1. L12 AgPd3 (111), slab thickness = 4.5 Å: SevenNet-0 (machine-learned potential) specific surface energy 1.2 J/m²
2. orthorhombic AsRhSc (001) in Pnma, slab thickness = 7.5 Å: DFT-r2SCAN specific surface energy 1.7 J/m²
3. monoclinic MnN3SrZr (010) in P2_1/m, slab thickness = 9.9 Å: MACE-MPA-0 (machine-learned potential) specific surface energy 1.3 J/m²
4. cubic GaPdY2 (110) in Fm-3m, slab thickness = 9.9 Å: DFT (LDA) specific surface energy 1.1 J/m²
5. monoclinic F6HHgLi2 (100) in C2/m, slab thickness = 8.4 Å: DFT-r2SCAN specific surface energy 0.3 J/m²
6. orthorhombic CaO2 (001) in Immm, slab thickness = 13.7 Å: PET-OMat-S (machine-learned potential) specific surface energy 0.7 J/m²
7. BeCdZnTe3 in P3m1, (11-20) surface, 4.3 Å film: DFT-PBEsol specific surface energy 0.2 J/m²
8. rhombohedral CoPt2Rh (11-20) in R-3m, slab thickness = 6.7 Å: DFT-r2SCAN (remark: doubtful) specific surface energy 2.1 J/m²
9. monoclinic HgK2SeTe (010) in P2_1/m, slab thickness = 9.1 Å: DFT-HSE06 specific surface energy 0.2 J/m²
10. orthorhombic Al4Co2Ru3Ta (010) in Amm2, slab thickness = 8.4 Å: BEEF-vdW (remark: doubtful: it includes the strain energy of another functional's geometry) specific surface energy 2.3 J/m²
11. ScPd6Ga2 in C2/m, (010) surface, 6.7 Å film: DFT-r2SCAN (remark: doubtful: the cells may differ in a second way, such as a distortion that only some of them made, so their differences needn't come from the stated change) specific surface energy 1.3 J/m²
12. tetragonal GeSbV (100) in P4/nmm, slab thickness = 5.4 Å: PET-OMat-S (machine-learned potential) specific surface energy 1.2 J/m²
13. Hf2Ru in P4/mmm, (110) surface, 9.1 Å film: r²SCAN+rVV10 (remark: doubtful: it includes the strain energy of another functional's geometry) specific surface energy 2.3 J/m²
14. monoclinic Au5In4Ni (010) in C2/m, slab thickness = 8.0 Å: MACE-MPA-0 (machine-learned potential) specific surface energy 0.6 J/m²
15. Na5HCl4 in R-3m, (11-20) surface, 3.9 Å film: PET-OMat-S+D3(BJ) (machine-learned potential) specific surface energy 0.4 J/m²
16. monoclinic HfMo2Nb6 (001) in C2/m, slab thickness = 9.3 Å: PET-OMat-S (machine-learned potential) specific surface energy 2.2 J/m²
17. trigonal In2Mg7 (10-10) in P-31m, slab thickness = 9.5 Å: DFT-HSE06 (remark: doubtful: it includes the strain energy of another functional's geometry) specific surface energy 0.7 J/m²
18. Ti4GeSi in P4/mcc, (101) surface, 7.7 Å film: N12 (remark: doubtful: it includes the strain energy of another functional's geometry) specific surface energy 2.3 J/m²
19. NbMo3 in Fm-3m, (110) surface, 8.9 Å film: HSE12s (remark: doubtful: it includes the strain energy of another functional's geometry) specific surface energy 3.2 J/m²
20. Ca2IrZn6 in P-3m1, (0001) surface, 11.9 Å film: DFT-r2SCAN specific surface energy 1.0 J/m²
21. rhombohedral AgI5Na4 (11-20) in R-3m, slab thickness = 6.7 Å: HSE12 (remark: doubtful: it includes the strain energy of another functional's geometry) specific surface energy 0.2 J/m²
22. Hf2Ge in I4/mcm, (100) surface, 6.5 Å film: DFT-PBEsol specific surface energy 2.6 J/m²
23. rhombohedral Ru3Sb2Ti2 (11-20) in R3m, slab thickness = 6.5 Å: r²SCAN+SOC (remark: doubtful: it includes the strain energy of another functional's geometry) specific surface energy 1.8 J/m²
24. tetragonal CoPt3 (100) in I4/mmm, slab thickness = 3.8 Å: r²SCAN+rVV10 (remark: doubtful: it includes the strain energy of another functional's geometry) specific surface energy 2.4 J/m²
25. tetragonal Co4MgSn6 (001) in I-42m, slab thickness = 14.0 Å: DFT-PBEsol specific surface energy 1.3 J/m²
26. tetragonal Al2Ni2Y (100) in I4/mmm, slab thickness = 3.9 Å: r²SCAN+rVV10 specific surface energy 1.9 J/m²
27. cubic H6Rb3Rh (110) in Fm-3m, slab thickness = 6.1 Å: DFT-HSE06 specific surface energy 0.3 J/m²
28. monoclinic InSTe (010) in P2_1/c, slab thickness = 10.4 Å: MS-B86bl (remark: doubtful: it includes the strain energy of another functional's geometry) specific surface energy 0.1 J/m²
29. tetragonal Br4CoCu2 (101) in I-42m, slab thickness = 9.9 Å: HISS (remark: doubtful: it includes the strain energy of another functional's geometry) specific surface energy 0.1 J/m²
30. cubic CuLaRhY (110) in F-43m, slab thickness = 7.4 Å: PET-OMAD-S (machine-learned potential) specific surface energy 0.9 J/m²
31. LaIrSn in P-62m, (10-10) surface, 19.3 Å film: SG4 (remark: doubtful: it includes the strain energy of another functional's geometry) specific surface energy 1.3 J/m²
32. tetragonal CaGa2N4Si (100) in I-42m, slab thickness = 7.4 Å: PET-OMat-S (machine-learned potential) specific surface energy 2.1 J/m²